formula, symmetry, functional, remark, result
Zn3BeO4, Pmn2_1, r2SCAN meta-GGA, signs depend on the cell's orientation, piezoelectric strain tensor component d15 8.2 pC/N; piezoelectric strain tensor component d24 8.8 pC/N; piezoelectric strain tensor component d31 3.6 pC/N; piezoelectric strain tensor component d32 3.7 pC/N; piezoelectric strain tensor component d33 -6.8 pC/N
TlSbP2Se6, P2_1, r²SCAN+rVV10 and r²SCAN, signs depend on the cell's orientation, piezoelectric strain tensor component d14 9.7 pC/N; piezoelectric strain tensor component d16 -18.9 pC/N; piezoelectric strain tensor component d21 -0.2 pC/N; piezoelectric strain tensor component d22 -23.1 pC/N; piezoelectric strain tensor component d23 8.0 pC/N; piezoelectric strain tensor component d25 3.0 pC/N
HoHSe, P-6m2, r2SCAN meta-GGA, signs depend on the cell's orientation, piezoelectric strain tensor component d22 2.4 pC/N
Mg2ZnSeS2, Cmc21, r2SCAN meta-GGA, signs depend on the cell's orientation, piezoelectric strain tensor component d15 -9.0 pC/N; piezoelectric strain tensor component d24 -7.7 pC/N; piezoelectric strain tensor component d31 -3.0 pC/N; piezoelectric strain tensor component d32 -3.1 pC/N; piezoelectric strain tensor component d33 6.1 pC/N
Al2SiS, I-42d, r2SCAN meta-GGA, signs depend on the cell's orientation, piezoelectric strain tensor component d14 3.8 pC/N; piezoelectric strain tensor component d36 2.2 pC/N
Ba5As2O2, Ima2, r²SCAN+rVV10 and r²SCAN, signs depend on the cell's orientation, piezoelectric strain tensor component d15 -8.5 pC/N; piezoelectric strain tensor component d24 -5.2 pC/N; piezoelectric strain tensor component d31 -16.3 pC/N; piezoelectric strain tensor component d32 -4.6 pC/N; piezoelectric strain tensor component d33 21.7 pC/N
InSe3, P1, r²SCAN+rVV10 and r²SCAN, signs depend on the cell's orientation, piezoelectric strain tensor component d31 0.6 pC/N; piezoelectric strain tensor component d32 -2.5 pC/N; piezoelectric strain tensor component d33 -2.9 pC/N; piezoelectric strain tensor component d34 -2.7 pC/N; piezoelectric strain tensor component d35 -11.6 pC/N; piezoelectric strain tensor component d36 -2.6 pC/N
CaSc2MoO6, P1, r²SCAN+U and HSE06, signs depend on the cell's orientation, piezoelectric strain tensor component d31 -0.2 pC/N; piezoelectric strain tensor component d32 1.1 pC/N; piezoelectric strain tensor component d33 -3.0 pC/N; piezoelectric strain tensor component d34 -2.3 pC/N; piezoelectric strain tensor component d35 0.5 pC/N; piezoelectric strain tensor component d36 -2.0 pC/N
Li3Nb4O12, P1, r²SCAN and HSE06, signs depend on the cell's orientation, piezoelectric strain tensor component d31 1.1 pC/N; piezoelectric strain tensor component d32 1.8 pC/N; piezoelectric strain tensor component d33 -9.3 pC/N; piezoelectric strain tensor component d34 0.3 pC/N; piezoelectric strain tensor component d35 -5.6 pC/N; piezoelectric strain tensor component d36 -5.0 pC/N
Ca4DyO(BO3)3, Cm, r2SCAN meta-GGA, signs depend on the cell's orientation, piezoelectric strain tensor component d11 1.6 pC/N; piezoelectric strain tensor component d12 3.3 pC/N; piezoelectric strain tensor component d13 -3.5 pC/N; piezoelectric strain tensor component d15 5.2 pC/N; piezoelectric strain tensor component d24 7.5 pC/N; piezoelectric strain tensor component d26 10.5 pC/N
CuNi2TeO6, P1, r²SCAN+U and HSE06, signs depend on the cell's orientation, piezoelectric strain tensor component d11 1.4 pC/N; piezoelectric strain tensor component d12 -1.5 pC/N; piezoelectric strain tensor component d13 0.2 pC/N; piezoelectric strain tensor component d14 1.0 pC/N; piezoelectric strain tensor component d15 -3.0 pC/N; piezoelectric strain tensor component d16 -2.0 pC/N
SnGeSiO6, P312, r2SCAN meta-GGA, signs depend on the cell's orientation, piezoelectric strain tensor component d14 0.7 pC/N; piezoelectric strain tensor component d22 0.5 pC/N
SnV4O12, C2, r2SCAN meta-GGA, signs depend on the cell's orientation, piezoelectric strain tensor component d34 9.9 pC/N; piezoelectric strain tensor component d36 -4.1 pC/N
Cd5Te4Se, P3m1, r²SCAN+rVV10 and r²SCAN, signs depend on the cell's orientation, piezoelectric strain tensor component d15 8.2 pC/N; piezoelectric strain tensor component d22 -1.7 pC/N; piezoelectric strain tensor component d31 2.5 pC/N; piezoelectric strain tensor component d33 -4.6 pC/N
Y2CuAuO4, P-6m2, r2SCAN meta-GGA, signs depend on the cell's orientation, piezoelectric strain tensor component d22 -0.5 pC/N
BaFeF4, Cmc2_1, PBEsol+U, signs depend on the cell's orientation, piezoelectric strain tensor component d15 -1.9 pC/N; piezoelectric strain tensor component d24 25.8 pC/N; piezoelectric strain tensor component d31 3.9 pC/N; piezoelectric strain tensor component d32 0.7 pC/N; piezoelectric strain tensor component d33 -10.2 pC/N
NiNb2O6, P321, r²SCAN+U and HSE06, signs depend on the cell's orientation, piezoelectric strain tensor component d11 0.1 pC/N; piezoelectric strain tensor component d14 8.6 pC/N
betaII-Li2FeSiO4, -, r²SCAN+U and HSE06, signs depend on the cell's orientation, piezoelectric strain tensor component d15 -4.8 pC/N; piezoelectric strain tensor component d24 -8.4 pC/N; piezoelectric strain tensor component d31 -3.9 pC/N; piezoelectric strain tensor component d32 -4.9 pC/N; piezoelectric strain tensor component d33 11.1 pC/N
KLaSiSe4, P2_1, r²SCAN+rVV10 and r²SCAN, signs depend on the cell's orientation, piezoelectric strain tensor component d14 -0.3 pC/N; piezoelectric strain tensor component d16 -1.9 pC/N; piezoelectric strain tensor component d21 -0.2 pC/N; piezoelectric strain tensor component d22 16.2 pC/N; piezoelectric strain tensor component d23 -6.0 pC/N; piezoelectric strain tensor component d25 -1.7 pC/N
LiB6C, Amm2, r2SCAN meta-GGA, signs depend on the cell's orientation, piezoelectric strain tensor component d15 0.1 pC/N; piezoelectric strain tensor component d24 -1.9 pC/N; piezoelectric strain tensor component d31 0.1 pC/N; piezoelectric strain tensor component d32 -0.6 pC/N; piezoelectric strain tensor component d33 0.3 pC/N
CuCdAlTe3, Cm, r²SCAN+rVV10 and r²SCAN, signs depend on the cell's orientation, piezoelectric strain tensor component d11 1.5 pC/N; piezoelectric strain tensor component d12 -0.9 pC/N; piezoelectric strain tensor component d13 -0.3 pC/N; piezoelectric strain tensor component d15 -0.9 pC/N; piezoelectric strain tensor component d24 0.0 pC/N; piezoelectric strain tensor component d26 -1.8 pC/N
BaNiTeO6, P312, r²SCAN+U, signs depend on the cell's orientation, piezoelectric strain tensor component d14 -7.5 pC/N; piezoelectric strain tensor component d22 -4.1 pC/N
NiAlS2, I2_12_12_1, r²SCAN+U and HSE06, signs depend on the cell's orientation, piezoelectric strain tensor component d34 0.6 pC/N; piezoelectric strain tensor component d36 0.2 pC/N
NbOI3, C2, r²SCAN+rVV10 and r²SCAN, signs depend on the cell's orientation, piezoelectric strain tensor component d34 -3.1 pC/N; piezoelectric strain tensor component d36 -0.2 pC/N
SrLaFeO4, I4mm, r²SCAN+U and HSE06, signs depend on the cell's orientation, piezoelectric strain tensor component d15 7.5 pC/N; piezoelectric strain tensor component d31 5.7 pC/N; piezoelectric strain tensor component d33 -10.7 pC/N
BaSrMnO4, I4mm, r²SCAN+U and HSE06, signs depend on the cell's orientation, piezoelectric strain tensor component d15 -0.4 pC/N; piezoelectric strain tensor component d31 0.9 pC/N; piezoelectric strain tensor component d33 -5.8 pC/N
Ba2Ge5Si3O18, P-6, r2SCAN meta-GGA, signs depend on the cell's orientation, piezoelectric strain tensor component d11 0.5 pC/N; piezoelectric strain tensor component d22 0.0 pC/N
YAlSe3, Pm, r²SCAN+rVV10 and r²SCAN, signs depend on the cell's orientation, piezoelectric strain tensor component d11 5.8 pC/N; piezoelectric strain tensor component d12 -5.8 pC/N; piezoelectric strain tensor component d13 -5.6 pC/N; piezoelectric strain tensor component d15 -18.2 pC/N; piezoelectric strain tensor component d24 -0.6 pC/N; piezoelectric strain tensor component d26 1.4 pC/N
RbAlSiO4, Pna21, r2SCAN meta-GGA, signs depend on the cell's orientation, piezoelectric strain tensor component d15 11.0 pC/N; piezoelectric strain tensor component d24 4.2 pC/N; piezoelectric strain tensor component d31 2.8 pC/N; piezoelectric strain tensor component d32 0.2 pC/N; piezoelectric strain tensor component d33 -4.0 pC/N
GaAlCrF6, C2, r²SCAN+U and HSE06, signs depend on the cell's orientation, piezoelectric strain tensor component d34 -4.1 pC/N; piezoelectric strain tensor component d36 22.5 pC/N
BiNb3(PO4)6, R3, r2SCAN meta-GGA, signs depend on the cell's orientation, piezoelectric strain tensor component d11 0.3 pC/N; piezoelectric strain tensor component d14 1.1 pC/N; piezoelectric strain tensor component d15 0.6 pC/N; piezoelectric strain tensor component d22 1.6 pC/N; piezoelectric strain tensor component d31 2.4 pC/N; piezoelectric strain tensor component d33 -1.7 pC/N
Al2SiSe, I-42d, r2SCAN meta-GGA, signs depend on the cell's orientation, piezoelectric strain tensor component d14 4.7 pC/N; piezoelectric strain tensor component d36 3.7 pC/N